The (10-11) surface plane of Pd3Te2 (space group R32, No. 155) (slab: large) was studied in r2SCAN meta-GGA, where its adsorption energy E_ads of H at the r2SCAN level equals 0.21 eV, its energy of adsorption of CO (r²SCAN meta-GGA) equals -0.84 eV and its r2SCAN adsorption energy of H relative to that of CO equals 1.06 eV.
The (001) surface plane of Ti2VCN2 (space group I4/mmm, No. 139) (slab: large) was studied in r2SCAN meta-GGA, where its adsorption energy E_ads of H at the r2SCAN level equals 0.51 eV.
The (10-10) surface plane of NiAs-type CoSb (slab: large) was studied in r2SCAN meta-GGA, where its adsorption energy E_ads of H at the r2SCAN level equals -0.61 eV, its adsorption energy E_ads of S at the r2SCAN level equals -1.18 eV and its r²SCAN adsorption energy difference ΔE_H* − ΔE_S* equals 0.57 eV.
The (110) surface plane of CsCl-type RuSi (space group Pm-3m, No. 221) (slab: large) was studied in r2SCAN meta-GGA, where its adsorption energy E_ads of H at the r2SCAN level equals -0.20 eV.
Within r2SCAN meta-GGA, Ni6ZnGa5 (space group P-3m1, No. 164) (slab: large) is found to have an adsorption energy E_ads of H at the r2SCAN level of -0.43 eV and a r²SCAN adsorption energy difference ΔE_H* − ΔE_Cl* of 0.58 eV.
Ni2PtCu2Al5 (space group R-3m) was studied in r2SCAN meta-GGA, where its adsorption energy E_ads of H at the r2SCAN level equals -0.31 eV, its energy of adsorption of CH3 (r²SCAN meta-GGA) equals 0.76 eV and its r2SCAN adsorption energy of H relative to that of CH3 equals -1.07 eV.
The (001) surface plane of K2InCr2HfSe8 (space group C2/m, No. 12) was studied in r2SCAN meta-GGA, where its adsorption energy E_ads of H at the r2SCAN level equals -0.60 eV, its energy of adsorption of OH (r²SCAN meta-GGA) equals 0.54 eV and its r2SCAN adsorption energy of H relative to that of OH equals -1.14 eV.
The (102) surface plane of CuAu3Al2 (space group Pmc21, No. 26) was studied in r2SCAN meta-GGA, where its adsorption energy E_ads of H at the r2SCAN level equals -0.03 eV, its energy of adsorption of CO (r²SCAN meta-GGA) equals -0.73 eV and its r2SCAN adsorption energy of H relative to that of CO equals 0.70 eV.
Within r2SCAN meta-GGA, the (201) surface plane of Ni3CuZn4 (space group P4/mmm, No. 123) is found to have an adsorption energy E_ads of H at the r2SCAN level of -0.59 eV, an energy of adsorption of CH3 (r²SCAN meta-GGA) of 0.67 eV and a r2SCAN adsorption energy of H relative to that of CH3 of -1.26 eV.
Within r2SCAN meta-GGA, the (001) surface plane of HfTi2N3 (space group I4/mmm, No. 139) is found to have an adsorption energy E_ads of H at the r2SCAN level of -0.28 eV.
Within r2SCAN meta-GGA, the (001) surface plane of Ta5WCrC5 (space group I4mm, No. 107) is found to have an adsorption energy E_ads of H at the r2SCAN level of -0.31 eV, an adsorption energy E_ads of S at the r2SCAN level of -1.30 eV and a r²SCAN adsorption energy difference ΔE_H* − ΔE_S* of 0.99 eV.
Within r2SCAN meta-GGA, the (10-12) surface plane of hexagonal MnSb (slab: large) is found to have an adsorption energy E_ads of H at the r2SCAN level of -0.06 eV, an energy of adsorption of CO (r²SCAN meta-GGA) of -0.60 eV and a r2SCAN adsorption energy of H relative to that of CO of 0.54 eV.
The (0001) surface plane of Ni3Ga2Ge (space group P6/mmm, No. 191) (slab: large) was studied in r2SCAN meta-GGA, where its adsorption energy E_ads of H at the r2SCAN level equals -0.64 eV, its energy of adsorption of CH3 (r²SCAN meta-GGA) equals 0.43 eV and its r2SCAN adsorption energy of H relative to that of CH3 equals -1.07 eV.
The (10-14) surface plane of HfTiC2 (space group R-3m, No. 166) (slab: large) was studied in r2SCAN meta-GGA, where its adsorption energy E_ads of H at the r2SCAN level equals -0.63 eV.
The (010) surface of CuNi2Se6 (space group Pnnm) was studied in r2SCAN meta-GGA, where its adsorption energy E_ads of H at the r2SCAN level equals 0.21 eV, its energy of adsorption of CO (r²SCAN meta-GGA) equals -0.70 eV and its r2SCAN adsorption energy of H relative to that of CO equals 0.92 eV.
Within r2SCAN meta-GGA, the (0001) surface plane of HfRh2Pt6 (space group P-31m, No. 162) (slab: large) is found to have an adsorption energy E_ads of H at the r2SCAN level of -0.31 eV, an energy of adsorption of OH (r²SCAN meta-GGA) of 0.77 eV and a r2SCAN adsorption energy of H relative to that of OH of -1.08 eV.
The (10-1) surface of Cu5Sn4 (space group P21/c) was studied in r2SCAN meta-GGA, where its adsorption energy E_ads of H at the r2SCAN level equals -0.20 eV, its energy of adsorption of CO (r²SCAN meta-GGA) equals -0.84 eV and its r2SCAN adsorption energy of H relative to that of CO equals 0.64 eV.
Within r2SCAN meta-GGA, the (001) surface plane of TaRuTe4 (space group Pmn21, No. 31) (slab: large) is found to have an adsorption energy E_ads of H at the r2SCAN level of 0.41 eV, an energy of adsorption of OOH (r²SCAN meta-GGA) of 4.17 eV and a r2SCAN adsorption energy of H relative to that of OOH of -3.76 eV.
The (001) surface plane of Hf3Os2Bi2 (space group I4/mmm, No. 139) (slab: large) was studied in r2SCAN meta-GGA, where its adsorption energy E_ads of H at the r2SCAN level equals 1.18 eV.
The (0001) surface plane of Cu7Sn6Bi2 (space group P-3m1, No. 164) (slab: large) was studied in r2SCAN meta-GGA, where its adsorption energy E_ads of H at the r2SCAN level equals 0.55 eV.
Within r2SCAN meta-GGA, the (001) surface plane of Mg2RuIrSi2 (space group P-4m2, No. 115) (slab: large) is found to have an adsorption energy E_ads of H at the r2SCAN level of -0.29 eV, an energy of adsorption of CO (r²SCAN meta-GGA) of -1.13 eV and a r2SCAN adsorption energy of H relative to that of CO of 0.84 eV.
Within r2SCAN meta-GGA, the (0001) surface plane of Ni4Ga2Ge5 (space group R-3m, No. 166) (slab: large) is found to have an adsorption energy E_ads of H at the r2SCAN level of 0.19 eV, an energy of adsorption of CO (r²SCAN meta-GGA) of -0.62 eV and a r2SCAN adsorption energy of H relative to that of CO of 0.81 eV.
CuPd7S8 (space group P2/m, No. 10) was studied in r2SCAN meta-GGA (remark: −0.47 eV and −0.19 eV on other faces), where its adsorption energy E_ads of H at the r2SCAN level equals -0.63 eV.
The (001) surface of Ti2TaC3 (space group P4/nmm) (slab: large) was studied in r2SCAN meta-GGA, where its adsorption energy E_ads of H at the r2SCAN level equals 0.42 eV.